interstitial Cl in a-InGaZnO4 at a reduced density of 5.24 g/cm³; HSE06 (relaxed in HSE06) (remark: a learned potential made the glass; not checked against measurements; a lower hop is often missed; one hop doesn't show how mobile it is); spread (standard deviation) across sites of the lowest one-hop diffusion barrier of Cl, charge -1 0.34 eV
F on O's site in amorphous In-Ga-Zn oxide (In:Ga:Zn = 2:2:1); HSE06 (relaxed in HSE06) (remark: a learned potential made the glass; not checked against measurements; a lower hop is often missed; one hop doesn't show how mobile it is); spread (standard deviation) across sites of the lowest one-hop diffusion barrier of F, charge +1 0.47 eV
oxygen vacancy in amorphous gallium–tin–zinc oxide (Ga:Sn:Zn atomic ratio 1:2:4); HSE06 (remark: a learned potential made the glass; not checked against measurements); SD over sites of the lowest one-hop vacancy diffusion barrier, charge state +2 0.36 eV
O_i in a-In-Ga-Zn-O (In:Ga:Zn = 3:1:2); r2SCAN (remark: a learned potential made the glass; not checked against measurements; it may sooner change its charge at most sites; a lower hop is often missed); standard deviation over sites of the lowest single-hop barrier (charge 0, the O-O bond passes to another pair of O) 0.21 eV
O_i in a-In-Ga-Zn-O (In:Ga:Zn = 1:2:1); r2SCAN (remark: a learned potential made the glass; not checked against measurements; it may sooner change its charge at some sites; a lower hop is often missed); standard deviation over sites of the lowest single-hop barrier (charge -2, the spare oxide ion moves on) 0.30 eV
interstitial H in amorphous In-Sc oxide (In:Sc = 5:1); HSE06 (remark: a learned potential made the glass; not checked against measurements); SD over sites of the lowest one-hop proton transfer barrier to another O, charge state +1 0.26 eV
interstitial H in amorphous In-Sn-Zn oxide (In:Sn:Zn = 1:1:1); HSE06 (remark: a learned potential made the glass; not checked against measurements); SD over sites of the lowest one-hop proton transfer barrier to another O, charge state +1 0.27 eV
H_i in a-InGaSnZnO (In:Ga:Sn:Zn = 2:1:1:2); HISS (remark: a learned potential made the glass; not checked against measurements; only 9 of 18 sites gave a value; in r2SCAN it would probably ionise first at some sites; a larger cell would probably lower r2SCAN's barrier at most sites); σ(Em,min) over sites, metal-bound H → OH, q = -1 0.37 eV
oxygen vacancy in amorphous indium–tin–zinc oxide (In:Sn:Zn atomic ratio 3:1:2); DD-PBE0 (remark: a learned potential made the glass; not checked against measurements); SD over sites of the lowest one-hop vacancy diffusion barrier, charge state +2 0.33 eV
O interstitial in an amorphous In-Ga mixed oxide (In:Ga = 1:1 by moles of metal); HSE06 (relaxed in HSE06) (remark: a learned potential made the glass; not checked against measurements; it may sooner change its charge at most sites; a lower hop is often missed); standard deviation over sites of the lowest single-hop barrier (charge 0, the O-O bond passes to another pair of O) 0.26 eV
O vacancy capturing one H in amorphous In-Sn-O (In:Sn = 9:1); r2SCAN (remark: a learned potential made the glass; not checked against measurements; in r2SCAN it would probably ionise first at most sites); σ(Em,min) over sites, metal-bound H → OH, q = +1 0.22 eV; site-to-site standard deviation of the lowest H hopping barrier, metal-to-metal hops, q = +1 0.62 eV
O vacancy capturing one H in amorphous In-Y-O (In:Y = 5:1); r2SCAN (remark: a learned potential made the glass; not checked against measurements; in r2SCAN it would probably ionise first at some sites); σ(Em,min) over sites, metal-bound H → OH, q = +1 0.45 eV; site-to-site standard deviation of the lowest H hopping barrier, metal-to-metal hops, q = +1 0.75 eV
substitutional fluorine impurity (F_O) in an amorphous oxide of Ga and Zn in the atomic ratio 5:1; HSE06 (remark: a learned potential made the glass; not checked against measurements; a lower hop is often missed; one hop doesn't show how mobile it is); spread (standard deviation) across sites of the lowest one-hop diffusion barrier of F, charge +1 0.58 eV
substitutional fluorine impurity (F_O) in amorphous In-Ga-Zn-O of composition In:Ga:Zn = 2:1:2; HSE06 (relaxed in HSE06) (remark: a learned potential made the glass; not checked against measurements; a lower hop is often missed; one hop doesn't show how mobile it is); spread (standard deviation) across sites of the lowest one-hop diffusion barrier of F, charge +1 0.63 eV
interstitial H in amorphous SnO2; HSE06 (relaxed in HSE06) (remark: a learned potential made the glass; not checked against measurements); SD over sites of the lowest one-hop proton transfer barrier to another O, charge state +1 0.31 eV
H interstitial in an amorphous In-W mixed oxide (In:W = 14:1 by moles of metal); HSE06 (remark: a learned potential made the glass; not checked against measurements; in r2SCAN it would probably ionise first at most sites); site-to-site standard deviation of the lowest H hopping barrier, metal-to-metal hops, q = -1 0.37 eV